Computed values

When PbHS (space group P21/c) is calculated with r2SCAN+rVV10 shifted to the HSE06 gap, the refractive index at 589 nm (perpendicular to the bc plane) is 2.54, the refractive index at 589 nm (along c) is 3.48 and the refractive index at 589 nm (along b) is 3.49. When Cs2U3O8(TeO3)2 (space group P-1) is calculated with r2SCAN shifted to the HSE06 gap with spin–orbit coupling, the refractive index at 589 nm (at 4° from c) is 1.82, the refractive index at 589 nm (at 47° from b) is 1.87 and the refractive index at 589 nm (at 32° from a) is 1.92. When Cs3RbNp2Se6 (space group C2/m) is calculated with r2SCAN+rVV10 shifted to the HSE06 gap, the refractive index at 589 nm (at 8° from c) is 2.32, the refractive index at 589 nm (at 4° from b) is 2.43 and the refractive index at 589 nm (nearly perpendicular to the bc plane) is 2.78. When Sr2HoRuO6 (space group P21/c) is calculated with r2SCAN shifted to the HSE06 gap, the refractive index at 589 nm (at 11° from a) is 2.34, the refractive index at 589 nm (along b) is 2.34 and the refractive index at 589 nm (at 24° from c) is 2.38. When TlCo2SbCl8 (space group C2/m) is calculated with r2SCAN+U+rVV10 shifted to the HSE06 gap, the refractive index at 589 nm (at 28° from a) is 2.02, the refractive index at 589 nm (along b) is 2.02 and the refractive index at 589 nm (at 19° from c) is 2.08. When Cs2PbNpS4 (space group P2/m) is calculated with r2SCAN+rVV10 shifted to the HSE06 gap, the refractive index at 589 nm (nearly perpendicular to the ab plane) is 2.36, the refractive index at 589 nm (at 3° from a) is 2.67 and the refractive index at 589 nm (along b) is 2.71. We ran r2SCAN+rVV10 shifted to the HSE06 gap on MgSbO2Br (space group P21/m) and found that its refractive index at 589 nm (at 29° from a) is 2.09, its refractive index at 589 nm (along b) is 2.17 and its refractive index at 589 nm (at 20° from c) is 2.26. We ran r2SCAN+rVV10 shifted to the HSE06 gap on Cs2PbZn2Te4 (space group C2/m) and found that its refractive index at 589 nm (nearly perpendicular to the ab plane) is 2.86, its refractive index at 589 nm (along b) is 3.05 and its refractive index at 589 nm (at 5° from a) is 3.22. When RuSbAs (space group Pmn21) is calculated with r2SCAN shifted to the HSE06 gap, the refractive index at 589 nm (along a) is 4.41, the refractive index at 589 nm (along b) is 4.84 and the refractive index at 589 nm (along c) is 5.04. When YAg2F5 (space group Pnma) is calculated with r2SCAN shifted to the HSE06 gap, the refractive index at 589 nm (along a) is 1.67, the refractive index at 589 nm (along b) is 1.68 and the refractive index at 589 nm (along c) is 1.68. When Rb2NiSb2 (space group Cmcm) is calculated with r2SCAN+rVV10 shifted to the HSE06 gap, the refractive index at 589 nm (along a) is 3.19, the refractive index at 589 nm (along b) is 3.14 and the refractive index at 589 nm (along c) is 4.06. When C36H16N4O2 (space group P-1) is calculated with r2SCAN+rVV10 shifted to the HSE06 gap, the refractive index at 589 nm (at 42° from c) is 0.05, the refractive index at 589 nm (at 41° from a) is 1.55 and the refractive index at 589 nm (at 26° from b) is 2.47.